Calculated properties

DFT (PBEsol) run on RhInO3 perovskite, (100) facet, thickness t = 10.8 Å finished: surface energy γ = 1.57 J m⁻²
MS0 run on Ru2LaSb2, (101) thin film, thickness: approx. 8 Å, indexing: ordered cell, substitution: Bi for outermost Sb finished: WF = 4.29 eV
optB88-vdW+U run on 2H-TaSe2 in P63/mmc, Gd substituting for Ta, 1 in 8 finished: density of states N(E) averaged over approximately E_F ± 0.4 eV = 0.563 states/eV per atom, degree of spin polarisation around E_F = 2.56 %, total magnetic moment per cell = 7.069 μB, maximum local spin moment = 6.879 μB
HSE06 hybrid DFT run on Ba2GaAsO in P-1, neutral Ga interstitial, 30-atom cell, from the pure elements (remark: doubtful: it includes the strain energy of another functional's geometry) finished: ΔE_f = 1.61 eV
HSE06 hybrid DFT run on Ti3ZnAl in Cmcm finished: density of states N(E) averaged over approximately E_F ± 0.2 eV = 0.736 states/eV per atom
r2SCAN+D3(BJ) run on Hf2ZrNbS8 in P3m1, Cl substituting for S (site 1 of 8), 1 in 32 finished: density of states N(E) averaged over approximately E_F ± 0.4 eV = 0.298 states/eV per atom
SCAN run on ordered Cs1.5K0.5NaAs in #12 (remark: doubtful: it includes the strain energy of another functional's geometry) finished: ΔH_f = -0.38 eV atom⁻¹
DFT (PBEsol) run on CsCl-type RuSi in #221, antimony-for-silicon substitution, 1/16 substitution (remark: doubtful) finished: substitution energy = 2.76 eV
BEEF-vdW run on AgSr2 in #12 finished: calculated band gap E_g = 0.00 eV
rVV10 run on ordered Sn0.25Ge0.75Se0.875Te0.125 in #6, neutral selenium-site vacancy (site 4 of 7), 32-atom supercell, referenced to the pure elements finished: ΔE_f = 2.29 eV
DFT-LDA run on Cs2Rh2NiS4 in Fmmm, (110) surface, 10.1 Å film finished: EA = 3.59 eV
r2SCAN+SOC run on ZnRh4Zr2Sc in #166 (remark: doubtful: it includes the strain energy of another functional's geometry) finished: ΔH_f = -0.89 eV atom⁻¹